{"formula": "cubic InAs(110) covered by tetragonal Ba2ZrO4(001)", "xc": "r2SCAN+rVV10 with HSE06 band edges", "VBM of Ba2ZrO4 relative to InAs [eV]": -2.14, "CBM of Ba2ZrO4 relative to InAs [eV]": 2.18}
{"formula": "tetragonal RbN3(001) covered by tetragonal CaO2(001)", "xc": "r2SCAN+rVV10 with HSE06 band edges", "VBM of CaO2 relative to RbN3 [eV]": 0.695, "CBM of CaO2 relative to RbN3 [eV]": 0.246}
{"formula": "hexagonal MoSe2(0001) covered by trigonal Ho2O2Se(0001)", "xc": "r2SCAN+rVV10 with HSE06 band edges", "remark": "4f levels left out", "VBM of Ho2O2Se relative to MoSe2 [eV]": 0.612, "CBM of Ho2O2Se relative to MoSe2 [eV]": 2.17}
{"formula": "tetragonal ZrO2(001) covered by orthorhombic CoAsS(010)", "xc": "r2SCAN+rVV10 with HSE06 band edges", "VBM of CoAsS relative to ZrO2 [eV]": 2.70, "CBM of CoAsS relative to ZrO2 [eV]": -1.20}
{"formula": "rhombohedral YOF(01-12) covered by orthorhombic Ag3AsS4(010), lattice match 2", "xc": "r2SCAN+rVV10 with HSE06 band edges", "VBM of Ag3AsS4 relative to YOF [eV]": 2.11, "CBM of Ag3AsS4 relative to YOF [eV]": -2.97}
{"formula": "rhombohedral BiFeO3(11-20) covered by cubic SrTiO3(110)", "xc": "r2SCAN+rVV10 with HSE06 band edges", "VBM of SrTiO3 relative to BiFeO3 [eV]": -0.358, "CBM of SrTiO3 relative to BiFeO3 [eV]": -0.402, "lab value": "the interface of SrTiO3 with BiFeO3: valence band offset 1 eV (BiFeO3's edge is the higher)"}
{"formula": "R-3m Tl2O(0001) on P63/m Ba4Ta2O9(0001)", "xc": "r2SCAN+rVV10 with HSE06 band edges", "VBM of Tl2O relative to Ba4Ta2O9 [eV]": -0.341, "CBM of Tl2O relative to Ba4Ta2O9 [eV]": -4.98}
{"formula": "P21/m HfS3(001) on F-43m InP(110)", "xc": "r2SCAN+rVV10 with HSE06 band edges", "VBM of HfS3 relative to InP [eV]": -1.13, "CBM of HfS3 relative to InP [eV]": -0.572}
{"formula": "cubic SrTiO3(110) covered by orthorhombic FeP2(101), lattice match 2", "xc": "r2SCAN+rVV10 with HSE06 band edges", "VBM of FeP2 relative to SrTiO3 [eV]": 2.45, "CBM of FeP2 relative to SrTiO3 [eV]": 0.727}
{"formula": "rhombohedral NaLuS2(10-14) covered by tetragonal HfO2(001)", "xc": "r2SCAN+rVV10 with HSE06 band edges", "VBM of HfO2 relative to NaLuS2 [eV]": -3.01, "CBM of HfO2 relative to NaLuS2 [eV]": 0.0422}
{"formula": "tetragonal SnF4(001) covered by tetragonal MnO2(100)", "xc": "r2SCAN+rVV10 with HSE06 band edges", "VBM of MnO2 relative to SnF4 [eV]": 1.82, "CBM of MnO2 relative to SnF4 [eV]": -1.94}
{"formula": "F-43m BN(110) on Fm-3m CaTe(100)", "xc": "r2SCAN+rVV10 with HSE06 band edges", "VBM of BN relative to CaTe [eV]": -3.22, "CBM of BN relative to CaTe [eV]": 0.543}
{"formula": "trigonal SiO2(10-10) covered by rhombohedral KYS2(10-14)", "xc": "r2SCAN+rVV10 with HSE06 band edges", "VBM of KYS2 relative to SiO2 [eV]": 2.14, "CBM of KYS2 relative to SiO2 [eV]": -2.47}
{"formula": "tetragonal BaTiO3(110) covered by mullite-type Bi2Al4O9(010), lattice match 3", "xc": "r2SCAN+rVV10 with HSE06 band edges", "VBM of Bi2Al4O9 relative to BaTiO3 [eV]": -0.304, "CBM of Bi2Al4O9 relative to BaTiO3 [eV]": 0.272}
{"formula": "Pnma Ca2Si(011) on I-42d CuGaS2(110)", "xc": "r2SCAN+rVV10 with HSE06 band edges", "VBM of Ca2Si relative to CuGaS2 [eV]": 0.976, "CBM of Ca2Si relative to CuGaS2 [eV]": -0.532}
{"formula": "cubic BeSe(100) covered by monoclinic Bi2O3(010)", "xc": "r2SCAN+rVV10 with HSE06 band edges", "VBM of Bi2O3 relative to BeSe [eV]": -1.06, "CBM of Bi2O3 relative to BeSe [eV]": -1.33}